Relaxed structures from a DFT study of interstitial Zn at the As core of the Frank partial of vacancy type in GaAs (F-43m)

They can include metastable forms and reference structures, such as a clean host or a free molecule. Learned potentials proposed many of the starting structures, and made any amorphous part.

The defect in the dipole's cell (As308Ga308Zn, charge +2), relaxed in r2SCAN:
617
Lattice="21.3215 -21.2769 -1.8854 20.0624 21.2769 1.9412 0 0 16.0337" pbc="T T T"
Ga 10.262 -3.692 -0.054
Ga 26.274 -11.036 0.04
As 26.286 -8.581 0.036
Ga 21.698 -7.757 0.047
Ga 28.531 -7.614 0.017
As 33.066 -7.455 0.042
Ga 7.856 -6.668 0.04
As 21.709 -5.312 0.041
As 28.511 -5.207 0.025
As 14.846 -4.959 0.037
Ga 24.01 -4.545 0.037
Ga 17.196 -4.341 0.043
As 7.897 -4.195 0.027
Ga 30.555 -3.883 0.04
Ga 3.347 -2.962 0.033
As 24.106 -2.112 0.032
Ga 29.546 -1.7 0.038
Ga 19.573 -1.175 0.049
Ga 26.369 -1.226 0.023
As 3.491 -0.474 0.048
As 19.102 -18.347 0.094
Ga 21.484 -17.581 0.1
As 21.574 -15.119 0.077
Ga 23.924 -14.335 0.072
Ga 16.941 -14.107 0.076
As 23.96 -11.874 0.055
As 16.998 -11.641 0.064
Ga 19.341 -10.953 0.062
Ga 12.429 -10.415 0.072
As 19.377 -8.503 0.051
As 12.444 -7.957 0.077
Ga 14.811 -7.399 0.051
Ga 35.273 -6.262 0.06
As 35.279 -3.739 0.055
Ga 37.638 -2.855 0.06
As 17.253 -1.917 0.062
As 37.709 -0.36 0.053
Zn 12.437 1.912 1.694
Ga 9.435 7.589 1.839
As 14.093 7.641 1.95
As 9.521 10.04 1.899
Ga 11.681 11.339 1.931
Ga 29.671 -10.614 2.037
As 22.838 -8.588 2.049
As 29.756 -8.157 2.042
Ga 25.146 -7.767 2.042
As 25.151 -5.317 2.038
As 18.295 -5.189 2.049
Ga 20.611 -4.458 2.045
Ga 27.41 -4.389 2.028
As 31.889 -4.277 2.044
Ga 13.704 -4.029 1.995
As 4.498 -3.84 2.034
Ga 6.886 -3.185 2.034
As 20.692 -2.021 2.043
As 27.73 -1.959 2.03
As 13.645 -1.573 1.966
Ga 23.001 -1.252 2.039
Ga 16.07 -1.059 2.026
As 7.163 -0.659 2.034
As 34.067 -0.312 2.044
Ga 4.796 0.316 2.028
Ga 31.877 0.988 2.031
As 23.003 1.175 2.041
Ga 25.31 1.952 2.033
Ga 18.47 2.098 2.036
As 4.949 2.819 2.032
As 32.157 3.47 2.022
Ga 34.54 4.025 2.025
As 25.306 4.358 2.025
Ga 27.652 4.925 2.021
Ga 20.836 5.302 2.032
As 7.334 6.198 1.967
As 34.649 6.511 2.012
As 27.726 7.357 2.007
As 20.846 7.74 2.001
Ga 30.105 7.857 2.008
Ga 23.163 8.476 2.002
Ga 16.347 8.582 1.978
As 30.124 10.314 1.998
As 23.185 10.918 1.987
As 16.306 11.021 1.962
Ga 25.526 11.593 1.991
Ga 18.615 11.864 1.972
As 25.554 14.04 1.979
As 18.635 14.318 1.961
Ga 20.975 15.1 1.97
As 21.04 17.56 1.963
As 22.668 -18.41 2.111
Ga 17.933 -17.495 2.097
As 25.103 -15.145 2.081
As 18.058 -15.017 2.08
Ga 20.415 -14.28 2.081
Ga 27.433 -14.276 2.066
As 20.474 -11.817 2.065
As 27.462 -11.78 2.054
As 13.545 -11.342 2.066
Ga 22.807 -11.045 2.06
Ga 15.896 -10.725 2.067
As 15.923 -8.272 2.058
As 8.96 -7.571 2.052
Ga 18.269 -7.628 2.054
Ga 11.313 -6.976 2.053
Ga 31.891 -6.783 2.05
As 11.317 -4.481 2.055
Ga 34.056 -2.937 2.052
Ga 38.947 0.45 2.055
As 16.159 1.34 2.051
Ga 7.333 3.63 2.07
As 18.538 4.526 2.057
Ga 13.999 5.254 2.178
As 11.563 4.725 2.655
As 10.833 6.911 3.709
As 12.66 1.561 3.94
Ga 12.902 8.288 3.935
As 12.891 10.715 3.939
As 26.278 -8.579 4.05
As 12.446 -7.94 4.035
Ga 28.508 -7.581 4.037
Ga 14.802 -7.349 4.043
As 21.713 -5.314 4.046
As 28.5 -5.186 4.039
As 14.819 -4.893 4.024
Ga 24.014 -4.548 4.043
Ga 17.18 -4.319 4.041
Ga 30.555 -3.881 4.044
Ga 3.348 -2.964 4.032
As 24.107 -2.115 4.043
As 17.229 -1.894 4.018
Ga 29.546 -1.699 4.019
Ga 19.553 -1.164 4.025
Ga 26.372 -1.233 4.043
As 3.497 -0.478 4.009
Ga 1.154 0.394 4.002
As 30.54 0.495 4.038
Ga 35.359 0.51 4.039
As 26.408 1.147 4.043
Ga 21.854 2.019 4.028
As 35.616 3.041 4.033
Ga 3.727 3.656 4.017
As 28.739 4.116 4.043
As 21.92 4.451 4.04
Ga 31.127 4.474 4.038
Ga 24.229 5.191 4.044
As 31.211 6.932 4.018
Ga 33.574 7.474 4.019
As 24.274 7.62 4.005
As 17.44 7.786 4.006
Ga 26.616 8.272 3.99
Ga 19.742 8.589 4.007
As 26.643 10.706 3.989
As 19.748 11.035 3.984
Ga 29.019 11.242 3.999
Ga 15.134 11.776 3.965
Ga 22.077 11.794 3.988
As 15.148 14.249 3.952
As 22.117 14.25 3.977
Ga 24.47 14.961 3.985
Ga 17.467 15.128 3.963
As 17.501 17.595 3.953
Ga 19.869 18.396 3.962
As 19.966 20.873 3.954
As 19.102 -18.349 4.105
Ga 21.483 -17.585 4.116
As 21.573 -15.123 4.09
Ga 23.922 -14.339 4.088
Ga 16.94 -14.113 4.081
As 23.954 -11.877 4.068
As 16.999 -11.647 4.067
Ga 19.343 -10.954 4.067
Ga 26.263 -11.035 4.059
Ga 12.437 -10.399 4.054
As 19.379 -8.504 4.056
Ga 21.701 -7.759 4.053
As 33.073 -7.468 4.052
Ga 7.849 -6.657 4.057
Ga 35.275 -6.263 4.066
As 7.88 -4.182 4.064
As 35.28 -3.74 4.055
Ga 37.637 -2.853 4.068
Ga 12.644 -0.824 4.128
As 37.708 -0.359 4.057
As 19.543 1.267 4.054
Ga 15.044 2.148 4.075
As 8.489 2.622 4.11
As 15.165 4.529 4.147
Ga 17.441 5.36 4.064
Ga 10.243 -3.677 4.167
Ga 8.225 0.103 4.164
Ga 10.884 3.207 4.508
As 10.306 -1.261 4.807
Ga 28.622 1.826 4.796
Ga 9.525 7.338 5.84
As 7.323 6.154 5.931
As 9.592 9.883 5.851
Ga 11.684 11.316 5.943
Ga 29.706 -10.662 5.98
As 15.916 -8.274 6.04
As 29.77 -8.187 6.013
Ga 31.889 -6.78 6.048
As 25.154 -5.314 6.047
As 18.285 -5.19 6.042
Ga 20.601 -4.461 6.043
Ga 27.411 -4.381 6.046
As 4.461 -3.854 6.045
As 20.656 -2.026 6.038
As 27.751 -1.955 6.042
Ga 22.972 -1.26 6.038
Ga 4.649 0.337 6.043
Ga 31.936 0.867 6.04
As 22.941 1.166 6.03
Ga 25.225 1.911 6.029
As 4.919 2.821 6.028
As 32.154 3.406 6.031
Ga 34.526 4.015 6.035
As 25.347 4.339 6.028
Ga 27.677 5.058 6.025
Ga 20.82 5.295 6.046
As 34.647 6.503 6.025
As 27.712 7.455 6.014
As 13.989 7.551 5.977
As 20.86 7.734 6.006
Ga 30.109 7.878 6.015
Ga 16.255 8.531 6.002
Ga 23.174 8.479 6.008
As 30.133 10.332 6.006
As 23.187 10.919 5.994
As 16.283 10.987 5.977
Ga 25.532 11.576 5.999
Ga 18.595 11.847 5.985
As 25.554 14.029 5.992
As 18.626 14.307 5.971
Ga 20.969 15.094 5.977
As 21.039 17.556 5.967
As 22.677 -18.408 6.128
Ga 17.93 -17.496 6.105
As 25.123 -15.146 6.092
As 18.055 -15.017 6.088
Ga 20.411 -14.28 6.089
Ga 27.472 -14.298 6.076
As 20.473 -11.818 6.073
As 27.479 -11.797 6.052
As 13.536 -11.321 6.071
Ga 22.804 -11.044 6.069
Ga 15.893 -10.726 6.061
As 22.838 -8.587 6.058
Ga 25.145 -7.762 6.053
As 8.969 -7.583 6.058
Ga 18.262 -7.628 6.053
Ga 11.352 -7.106 6.068
As 11.406 -4.676 6.07
As 31.889 -4.271 6.05
Ga 13.746 -4.041 6.066
Ga 6.825 -3.176 6.068
Ga 34.071 -2.952 6.059
As 13.856 -1.604 6.094
Ga 16.201 -1.045 6.052
As 6.91 -0.639 6.099
As 34.128 -0.342 6.052
Ga 38.955 0.448 6.063
As 16.096 1.36 6.128
Ga 18.422 2.108 6.069
Ga 7.318 3.614 6.078
As 18.517 4.534 6.078
Ga 13.898 5.119 6.147
As 12.05 3.559 6.587
As 10.375 -1.193 7.33
Ga 28.623 1.827 7.266
As 10.665 6.928 7.915
Ga 28.534 -7.615 8.034
As 21.71 -5.313 8.046
As 28.512 -5.208 8.04
As 14.854 -4.98 8.039
Ga 24.01 -4.546 8.047
As 7.912 -4.178 8.046
Ga 10.274 -3.629 7.971
As 24.108 -2.114 8.036
Ga 26.371 -1.228 8.031
Ga 12.704 -0.59 8.042
Ga 8.329 0.209 7.972
Ga 1.149 0.396 8.043
As 30.536 0.495 8.038
As 26.409 1.151 8.019
As 19.593 1.251 8.035
Ga 21.889 2.015 8.045
As 35.614 3.038 8.041
Ga 3.743 3.657 8.03
As 28.739 4.119 8.012
As 21.932 4.448 8.041
Ga 31.127 4.476 8.018
Ga 24.236 5.19 8.016
As 31.212 6.934 8.018
Ga 33.571 7.488 8.022
As 24.273 7.619 8.017
As 17.452 7.785 7.996
Ga 12.819 8.227 7.974
Ga 26.613 8.268 8.035
Ga 19.75 8.588 8
As 12.868 10.678 7.96
As 26.638 10.701 8.014
As 19.751 11.032 7.989
Ga 29.01 11.237 8.009
Ga 15.111 11.765 7.972
Ga 22.077 11.791 7.995
As 15.14 14.246 7.962
As 22.109 14.245 7.985
Ga 24.458 14.952 7.99
Ga 17.463 15.128 7.971
As 17.502 17.597 7.961
Ga 19.875 18.399 7.97
As 19.99 20.877 7.962
As 19.099 -18.347 8.114
Ga 21.48 -17.58 8.121
As 21.573 -15.118 8.095
Ga 23.924 -14.334 8.089
Ga 16.941 -14.107 8.087
As 23.96 -11.873 8.072
As 16.998 -11.642 8.068
Ga 19.341 -10.954 8.072
Ga 26.275 -11.034 8.058
Ga 12.429 -10.417 8.088
As 26.286 -8.58 8.054
As 19.377 -8.504 8.057
As 12.446 -7.961 8.093
Ga 21.698 -7.758 8.057
Ga 14.815 -7.41 8.052
As 33.065 -7.447 8.063
Ga 7.863 -6.651 8.058
Ga 35.273 -6.257 8.078
Ga 17.196 -4.341 8.054
Ga 30.556 -3.884 8.055
As 35.279 -3.736 8.073
Ga 3.345 -2.961 8.052
Ga 37.638 -2.853 8.078
As 17.251 -1.92 8.066
Ga 29.546 -1.701 8.054
Ga 19.568 -1.18 8.06
As 3.486 -0.475 8.068
As 37.709 -0.359 8.071
Ga 35.359 0.508 8.065
As 8.572 2.844 8.086
Ga 17.41 5.359 8.091
Ga 14.976 2.118 8.208
As 15.136 4.522 8.154
Ga 10.654 4.469 8.317
As 12.609 1.753 8.824
Ga 9.43 7.611 9.869
As 9.518 10.058 9.928
Ga 27.408 -4.388 10.043
Ga 13.733 -4.133 10.033
Ga 6.886 -3.178 10.047
As 20.709 -2.031 10.044
As 27.728 -1.958 10.044
As 13.711 -1.732 10.009
Ga 23.014 -1.255 10.047
As 7.159 -0.659 10.036
Ga 4.798 0.316 10.044
Ga 31.875 0.989 10.047
As 23.032 1.171 10.034
Ga 25.33 1.952 10.038
As 4.954 2.818 10.05
As 32.156 3.471 10.039
Ga 34.54 4.025 10.041
As 25.311 4.358 10.039
Ga 27.655 4.925 10.036
Ga 20.846 5.305 10.046
As 7.34 6.194 9.987
As 34.649 6.511 10.027
As 27.728 7.357 10.023
As 14.092 7.661 9.966
As 20.851 7.742 10.015
Ga 30.106 7.856 10.024
Ga 23.167 8.48 10.017
Ga 16.343 8.59 9.993
As 30.124 10.314 10.014
As 23.189 10.922 10.003
As 16.307 11.028 9.979
Ga 11.678 11.35 9.953
Ga 25.529 11.6 10.007
Ga 18.616 11.867 9.989
As 25.561 14.048 9.996
As 18.635 14.321 9.978
Ga 20.975 15.102 9.987
As 21.039 17.561 9.98
As 22.672 -18.409 10.13
Ga 17.931 -17.493 10.114
As 25.102 -15.146 10.098
As 18.055 -15.014 10.096
Ga 20.413 -14.278 10.097
Ga 27.432 -14.278 10.073
As 20.472 -11.815 10.08
As 27.461 -11.78 10.073
As 13.546 -11.348 10.08
Ga 22.804 -11.043 10.075
Ga 15.9 -10.741 10.075
Ga 29.665 -10.604 10.061
As 22.835 -8.586 10.064
As 15.931 -8.296 10.058
As 29.752 -8.148 10.065
Ga 25.143 -7.764 10.058
As 8.958 -7.576 10.067
Ga 18.273 -7.639 10.064
Ga 11.309 -6.986 10.067
Ga 31.889 -6.777 10.071
As 25.148 -5.315 10.052
As 18.307 -5.203 10.052
As 11.327 -4.499 10.062
Ga 20.619 -4.466 10.054
As 31.887 -4.272 10.064
As 4.499 -3.84 10.051
Ga 34.055 -2.934 10.071
Ga 16.093 -1.094 10.058
As 34.066 -0.31 10.061
Ga 38.946 0.451 10.074
As 16.283 1.3 10.065
Ga 18.551 2.094 10.052
Ga 7.348 3.618 10.06
As 18.556 4.522 10.064
Ga 13.999 5.273 10.17
As 11.572 4.782 10.66
As 12.796 1.461 11.399
As 10.83 6.913 11.737
Ga 12.889 8.296 11.939
As 12.45 -7.957 12.046
As 14.863 -4.991 12.031
Ga 3.347 -2.965 12.047
As 17.281 -1.936 12.023
Ga 29.543 -1.697 12.038
Ga 19.593 -1.185 12.038
As 3.496 -0.479 12.024
Ga 1.154 0.395 12.02
As 19.647 1.246 12.039
Ga 21.928 2.018 12.034
Ga 15.099 2.1 12.001
Ga 3.734 3.655 12.03
As 31.21 6.929 12.034
Ga 33.573 7.47 12.034
As 24.279 7.622 12.02
As 17.443 7.78 12.014
Ga 26.618 8.273 12.006
Ga 19.745 8.589 12.021
As 12.89 10.722 11.961
As 26.643 10.706 12.004
As 19.75 11.034 11.999
Ga 29.017 11.24 12.015
Ga 15.133 11.779 11.98
Ga 22.078 11.795 12.004
As 15.147 14.252 11.97
As 22.118 14.251 11.993
Ga 24.471 14.962 12.001
Ga 17.466 15.129 11.98
As 17.5 17.596 11.971
Ga 19.867 18.397 11.98
As 19.964 20.873 11.973
As 19.102 -18.347 12.122
Ga 21.484 -17.584 12.131
As 21.57 -15.121 12.106
Ga 23.919 -14.337 12.102
Ga 16.939 -14.112 12.1
As 23.95 -11.875 12.085
As 16.997 -11.647 12.086
Ga 19.341 -10.955 12.085
Ga 26.259 -11.033 12.074
Ga 12.435 -10.411 12.069
As 26.274 -8.577 12.068
As 19.378 -8.505 12.074
Ga 21.7 -7.759 12.071
Ga 28.502 -7.575 12.058
As 33.072 -7.466 12.073
Ga 14.821 -7.419 12.062
Ga 7.853 -6.654 12.071
Ga 35.275 -6.263 12.084
As 21.713 -5.314 12.064
As 28.494 -5.18 12.059
Ga 24.014 -4.547 12.061
Ga 17.207 -4.355 12.055
As 7.893 -4.178 12.073
Ga 30.551 -3.879 12.064
As 35.279 -3.739 12.073
Ga 37.636 -2.853 12.085
As 24.109 -2.114 12.061
Ga 26.374 -1.232 12.06
Ga 12.695 -0.845 12.065
As 37.707 -0.358 12.075
As 30.537 0.497 12.057
Ga 35.357 0.511 12.057
As 26.406 1.148 12.063
As 8.548 2.594 12.091
As 35.614 3.042 12.051
As 28.738 4.113 12.061
As 15.193 4.49 12.113
As 21.934 4.451 12.053
Ga 31.125 4.472 12.056
Ga 24.239 5.194 12.06
Ga 17.461 5.351 12.066
Ga 10.263 -3.68 12.16
Ga 8.229 0.09 12.155
Ga 11.028 2.973 12.212
As 10.338 -1.252 12.778
Ga 28.618 1.824 12.82
Ga 9.518 7.351 13.843
As 7.327 6.154 13.941
As 9.587 9.887 13.874
Ga 29.699 -10.658 13.995
As 29.767 -8.185 14.032
Ga 13.774 -4.137 14.036
As 13.933 -1.717 13.968
Ga 16.263 -1.079 14.048
As 16.266 1.327 14
Ga 18.553 2.104 14.026
As 4.949 2.82 14.033
As 32.153 3.406 14.048
As 25.347 4.339 14.048
Ga 27.677 5.057 14.044
As 34.646 6.503 14.043
As 27.711 7.453 14.031
As 13.991 7.551 13.979
As 20.868 7.739 14.02
Ga 30.107 7.873 14.032
Ga 16.268 8.53 14.009
Ga 23.181 8.482 14.023
As 30.13 10.326 14.022
As 23.19 10.922 14.01
As 16.284 10.985 13.99
Ga 11.681 11.319 13.961
Ga 25.535 11.578 14.015
Ga 18.598 11.846 13.999
As 25.558 14.031 14.007
As 18.626 14.305 13.987
Ga 20.969 15.093 13.993
As 21.039 17.556 13.983
As 22.686 -18.408 14.139
Ga 17.93 -17.494 14.122
As 25.121 -15.146 14.105
As 18.054 -15.015 14.108
Ga 20.41 -14.278 14.107
Ga 27.468 -14.3 14.086
As 20.47 -11.816 14.092
As 27.476 -11.799 14.066
As 13.536 -11.323 14.09
Ga 22.801 -11.042 14.088
Ga 15.895 -10.735 14.09
As 22.835 -8.585 14.078
As 15.921 -8.288 14.079
Ga 25.141 -7.76 14.072
As 8.967 -7.59 14.072
Ga 18.266 -7.637 14.079
Ga 11.352 -7.123 14.077
Ga 31.887 -6.778 14.066
As 25.15 -5.312 14.068
As 18.294 -5.2 14.071
As 11.413 -4.694 14.068
Ga 20.608 -4.466 14.069
Ga 27.407 -4.377 14.067
As 31.887 -4.269 14.068
As 4.462 -3.856 14.059
Ga 6.827 -3.188 14.077
Ga 34.07 -2.952 14.077
As 20.668 -2.03 14.066
As 27.748 -1.951 14.064
Ga 22.982 -1.26 14.063
As 6.915 -0.647 14.099
As 34.127 -0.341 14.069
Ga 4.654 0.336 14.054
Ga 38.954 0.449 14.081
Ga 31.935 0.867 14.059
As 22.95 1.166 14.065
Ga 25.231 1.91 14.058
Ga 7.363 3.614 14.053
Ga 34.524 4.015 14.053
As 18.539 4.532 14.082
Ga 14.025 5.129 14.126
Ga 20.837 5.301 14.058
As 11.953 3.698 14.42
As 10.312 -1.264 15.297
Ga 28.62 1.827 15.292
As 12.867 1.676 15.489
Ga 12.659 -0.823 15.799
As 10.674 6.894 15.908
Ga 8.301 0.191 15.99
Ga 15.216 2.162 16.002
Ga 3.757 3.657 16.036
As 28.738 4.121 16.031
Ga 31.127 4.475 16.037
Ga 24.235 5.189 16.036
As 31.211 6.933 16.036
Ga 33.57 7.487 16.04
As 24.271 7.618 16.034
As 17.462 7.796 16.008
Ga 12.835 8.209 15.989
Ga 19.762 8.593 16.015
As 12.869 10.664 15.971
As 26.636 10.698 16.031
As 19.754 11.036 16.005
Ga 29.008 11.231 16.025
Ga 15.113 11.758 15.987
Ga 22.08 11.792 16.012
As 15.14 14.241 15.978
As 22.109 14.245 16.001
Ga 24.458 14.95 16.005
Ga 17.463 15.125 15.987
As 17.502 17.595 15.978
Ga 19.874 18.399 15.986
As 19.99 20.876 15.979
Ga 1.152 0.396 16.057
As 30.536 0.496 16.057
Ga 35.359 0.508 16.082
As 26.406 1.153 16.052
As 19.579 1.257 16.071
Ga 21.881 2.015 16.078
As 8.549 2.83 16.112
As 35.615 3.038 16.058
As 21.929 4.449 16.062
Ga 17.45 5.376 16.097
Ga 26.612 8.266 16.052
As 15.163 4.545 16.172
Ga 10.57 4.439 16.34
